| crystal | symmetry | method | result |
|---|---|---|---|
| LaCoCuAl<sub>5</sub> | Imm2, orthorhombic | DFT-r2SCAN | absorptive part of the interband relative permittivity at 3 eV 15; absorptive part of the interband relative permittivity at 5 eV 8.6 |
| Ti6GaSn | Pm-3 | DFT-r2SCAN | relative change in magnetic moment per unit volumetric strain, (dM/M)/(dV/V) 0.65; B 114 GPa |
| NaLiHg<sub>2</sub>F<sub>6</sub> | R-3, rhombohedral | DFT-r2SCAN | hole effective mass in the ab plane 6.8 m₀; hole eff. mass (c direction) 12 m₀ |
| C<sub>8</sub>H<sub>16</sub>N<sub>2</sub>NiS<sub>2</sub> | C2/c, monoclinic | r²SCAN+rVV10 | m*<sub>DOS</sub> (electrons) 16 m₀; conduction-band effective DOS at room temperature 1.6e+21 cm⁻³; E<sub>CB2</sub> − E<sub>CB1</sub> 0.00 eV; hole effective mass m<sub>h</sub>* 17 m₀; m<sub>dh</sub>* 13 m₀; valence-band effective DOS at room temperature 1.2e+21 cm⁻³ |